First-principles data

| crystal | space group | case | functional | remark | E_form [eV] |
|---|---|---|---|---|---|
| tetragonal ordered PbSe₀.₅Te₀.₅ | #141 | neutral vacancy on the selenium sublattice (VSe), 32-atom supercell, referenced to the pure elements | HSE06 | doubtful: it includes the strain energy of another functional's geometry | 2.57 |
| tetragonal Ga₂MnTa | #123 | neutral gallium-on-manganese antisite defect (GaMn), 32-atom supercell, referenced to the pure elements | r²SCAN+rVV10 | - | 0.25 |
| hexagonal FeGaMo | #189 | neutral vacancy on the iron sublattice (VFe) (next to 2 Fe, 6 Ga and 3 Mo), 27-atom supercell, referenced to the pure elements | optPBE-vdW | doubtful: it includes the strain energy of another functional's geometry | 1.06 |
| cubic GaPtV₆ | #200 | neutral vacancy on the platinum sublattice (v_Pt), 32-atom supercell, referenced to the pure elements | WC | doubtful: it includes the strain energy of another functional's geometry | 4.99 |
| tetragonal AlLa₁₄Y | #123 | neutral vacancy on the lanthanum sublattice (VLa) (site 3 of 5), 32-atom supercell, referenced to the pure elements | r²SCAN | - | 1.40 |
| InAuNiSn | P3m1 | neutral In interstitial, 36-atom cell, from the pure elements | r²SCAN | - | 0.88 |
| MgCdZn3O5 | Cm | neutral Cd-on-Zn antisite (site 3 of 3), 30-atom cell, from the pure elements | MACE-MPA-0 (machine-learned potential) | - | 1.01 |
| Pd12In3Sb | P4/mmm | neutral Sb-on-In antisite (site 1 of 2), 32-atom cell, from the pure elements | PBEsol | - | -0.23 |